Computed values

Q: What does PBE0-D3(BJ)/SMD//B3LYP-D4 with no outer waters give for the aqueous conversion of [ZrCl(OH)2(H2O)3]⁺ (distorted octahedral, singlet) to [ZrCl(OH)2(H2O)5]⁺ (dodecahedral, singlet) (balanced by liquid water) (remark: not checked against measurements)?
A: The ΔG°(25 °C) is 37.4 kJ/mol.

Q: What does CCSD(T)//ωB97X-D3(BJ) give for the CH$_{2}$⁻ + N dissociation channel of electron attachment to an isolated H$_{2}$CN molecule (parent molecule: methaniminyl radical) (remark: not checked against measurements)?
A: The 0 K thermochemical limit for the reaction is 5.66 eV.

Task: estimate the r²SCAN with semicore states result for an O atom (bonded to 1 In and 3 Zn at 1.93 to 2.14 Å) in amorphous In-Ga-Zn-O (In:Ga:Zn = 4:2:3) (defect-free, quenched sample 6) (remark: such values missed their lab check; a learned potential made the glass).
Answer: C_Q (e²qQ/h) of ¹⁷O -1.73 MHz

Task: estimate the HSE06-D3(BJ)//r²SCAN+rVV10 with a ωB97M-V cluster correction result for the reaction Cl* + H* → HCl(g) (recombinative desorption) with one atom from each of two neighbouring top atoms that aren't dimerised (GeH-Cl and GeH-H) on otherwise H-covered Si(001)-2×1, with its top three layers of Ge (2.36 nm² cell) (remark: r2SCAN+rVV10 missed its lab check on barriers; a lower path may exist).
Answer: activation energy 2.25 eV and E$_{a}$,rev (from adsorbed products) 1.87 eV